DFT results

Al4Ga2AsP5 in P1 was studied in MS2, where its volume equals 21.0 A^3/atom.
Within MACE-MPA-0 (machine-learned potential), a Hg substitutional on Zn (Hg$_{\mathrm{Zn}}$) (site 2 of 2) in intermetallic Zr$_{4}$NiZn$_{3}$ in P4/mmm (sublattice concentration 1/12) is found to have an energy of substitution of 0.53 eV.
AuAsO4 in C2/c was studied in r2SCAN, where its volume equals 15.3 A^3/atom.
Within r2SCAN+rVV10, a two-dimensional crystal of indium rhodium bromide InRhBr$_{6}$ in C2 (layer count 2) is found to have an electron affinity of 4.76 eV.
Within PBEsol, a neutral S vacancy (4-fold site) in Nb4GaS8 in F-43m (26-atom cell, from the pure elements) is found to have a defect formation energy of 3.01 eV.
A Sb substitutional on Ge (Sb$_{\mathrm{Ge}}$) (site 2 of 3) in SnGe$_{3}$Si$_{10}$ in R3m (sublattice concentration 1/9) was studied in BLYP (remark: doubtful: it includes the strain energy of another functional's geometry), where its energy of substitution equals 1.25 eV.
A two-dimensional crystal of ordered PtS$_{0.75}$Se$_{0.75}$Te$_{0.5}$ in Cm (layer count 2) was studied in r2SCAN+SOC, where its near-Fermi-level density of states (DOS, window half-width ≈ 0.2 eV) equals 0.177 states/eV per atom.
Within WC, intermetallic Mg$_{2}$Au$_{9}$ in C2/m is found to have a near-Fermi-level density of states (DOS, window half-width ≈ 0.4 eV) of 0.247 states/eV per atom.
Ca4Zn4As3PH4 in Cm was studied in r2SCAN, where its hole conductivity effective mass (directional harmonic mean) equals 0.399 m_e and its alloy formation enthalpy from the P63mc parent compounds CaZnPH and CaZnAsH equals 1.797 meV per atom.
Within r2SCAN, intermetallic Nb$_{6}$VPt in I4/mmm is found to have a length of lattice vector a of 4.596 angstrom, a unit-cell edge length c of 12.92 angstrom, a calculated density of 9.775 g/cm3, a mean distance to the closest neighbouring atom of 2.787 angstrom and a shortest interatomic distance of 2.783 angstrom.
Within vdW-DF3-opt2, the (100) facet of strontium gold copper silicide SrAuCuSi$_{2}$ in I-4m2 (slab thickness = 8.5 Å) is found to have a work function of 4.07 eV.
Within r2SCAN, the neutral Cu vacancy (V$_{\mathrm{Cu}}$) (4-fold site) in Sr$_{2}$Cu$_{3}$Se$_{2}$O$_{2}$ in I4/mmm (36-atom supercell, referenced to the pure elements) (remark: doubtful: a missing or small moment may come from starting with too little spin, or none) is found to have a defect formation energy of 0.64 eV.
Within PBEsol, the (110) facet of intermetallic La$_{5}$YAg$_{4}$ in P4/mmm (slab thickness = 10.6 Å) is found to have a surface energy σ of 0.86 J/m^2.
Within PBEsol, a Cd substitutional on Bi (Cd$_{\mathrm{Bi}}$) (site 1 of 3) in bismuth indium selenide Bi$_{3}$InSe$_{6}$ in P2$_{1}$/m (16.7% Cd doping) (remark: doubtful) is found to have a net magnetic moment of the simulation cell (spin only) of 0.228 Bohr magnetons and a highest spin magnetic moment among all atomic sites of 0.107 Bohr magnetons.
intermetallic V$_{3}$Al in Pm-3n was studied in SOGGA, where its near-Fermi-level density of states (DOS, window half-width ≈ 0.4 eV) equals 1.466 states/eV per atom, its electron spin polarization in an energy window around E$_{F}$ equals -4.06 % and its highest spin magnetic moment among all atomic sites equals 0.194 Bohr magnetons.
Mn2CeSi2 in I4/mmm, #139 was studied in optPBE-vdW, where its net spin moment equals 0.75 μB/atom.
The (100) facet of lutetium vanadium oxide LuVO$_{3}$ in Pnma (slab thickness = 8.3 Å) was studied in HSEsol (remark: doubtful: the result may have an error that comes from the set-up or the analysis), where its highest spin magnetic moment among all atomic sites equals 1.611 Bohr magnetons.
Within r2SCAN, a Bi substitutional on Au (Bi$_{\mathrm{Au}}$) in B11 TiAu in P4/nmm (12.5% Bi doping) is found to have a near-Fermi-level density of states (DOS, window half-width ≈ 0.4 eV) of 0.668 states/eV per atom.
The (001) facet of scandium arsenide Sc$_{2}$As in P4/nmm (slab thickness = 22.3 Å) was studied in TASK, where its near-Fermi-level density of states (DOS, window half-width ≈ 0.2 eV) equals 0.808 states/eV per atom.
Within LDA, a Rb substitutional on Cs (Rb$_{\mathrm{Cs}}$) (site 1 of 2) in cesium rhenium oxide Cs$_{3}$ReO$_{4}$ in I-42m (sublattice concentration 1/12) (remark: doubtful: it includes the strain energy of another functional's geometry) is found to have an energy of substitution of 0.15 eV.
Within r2SCAN, the (10-10) surface of WRh3 in P63/mmc (9.4 Å film) is found to have a work function of 4.84 eV.
A S substitutional on Se (S$_{\mathrm{Se}}$) (site 1 of 3) in La$_{3}$AgSiSe$_{7}$ in P6$_{3}$ (sublattice concentration 1/28) was studied in PBEsol, where its energy of substitution equals -0.32 eV.
The (010) facet of intermetallic Ti$_{4}$CoAl$_{3}$ in Cm (slab thickness = 4.5 Å) was studied in LDA, where its net spin moment equals 0.16 μB/atom.
the rhodium gallium antimonide RhGaSb in F-43m was studied in r2SCAN, where its near-Fermi-level density of states (DOS, window half-width ≈ 0.4 eV) equals 0.378 states/eV per atom.
A neutral Zn-on-Hf antisite (Zn$_{\mathrm{Hf}}$) (next to 8 Zn) in intermetallic Hf$_{4}$IrZn$_{3}$ in Pmmm (32-atom host supercell) was studied in r2SCAN+SOC, where its near-Fermi-level density of states (DOS, window half-width ≈ 0.4 eV) equals 0.478 states/eV per atom.
Hg substituting for Ga in B2 CoGa in Pm-3m (1 in 16) was studied in r2SCAN+SOC, where its near-Fermi-level density of states (DOS, window half-width ≈ 0.4 eV) equals 0.556 states/eV per atom.
Within MACE-MPA-0 (machine-learned potential), the (001) surface of Au3Ga2Al in Pmmn (5.2 Å film) is found to have a surface energy σ of 0.46 J/m^2.
The (010) facet of intermetallic CaMg$_{5}$Cu$_{2}$ in Immm (slab thickness = 12.3 Å) was studied in HSE12s (remark: doubtful: it includes the strain energy of another functional's geometry), where its surface energy σ equals 0.78 J/m^2.
AuCu2Ag in P4/mmm was studied in HSE06, where its volume equals 14.8 A^3/atom.
A Hf substitutional on vanadium (Hf$_{\mathrm{V}}$) in Ag$_{2}$VAsO$_{6}$ in P-1 (sublattice concentration 1/4) was studied in r2SCAN+D3(BJ), where its calculated widest band gap in the vicinity of the Fermi level equals 1.210 eV and its calculated highest occupied to lowest unoccupied eigenvalue gap equals 0.168 eV.
Within HSE06, the (11-20) surface of RhCu2Al3 in P-3m1 (6.3 Å film) is found to have a calculated VBM–CBM gap of 0.00 eV.
The neutral Hf vacancy (V$_{\mathrm{Hf}}$) (site 4 of 5) in ordered Hf$_{2.5}$Zr$_{0.5}$N$_{2}$O$_{3}$ in Cm (32-atom supercell, referenced to the pure elements) was studied in MACE-MPA-0 (machine-learned potential), where its defect formation energy equals 10.07 eV.